crystal	system	functional	remark	defect level (+2/+1) above E_V of 4H-SiC [eV]	defect level (+2/0) above E_V of 4H-SiC [eV]	defect level (+1/0) above E_V of 4H-SiC [eV]
vacant O site near the interface of SiO₂ on 4H-SiC (0001) and (000-1)	5.0 Å into the amorphous SiO₂ from interface 1, the Si face (0001) of 4H-SiC against SiO₂, site bonded to 2 Si	TASK	one site in one model; one charge is only metastable; the same calculation in HSE06 missed its lab check	-0.63	-0.85	-1.08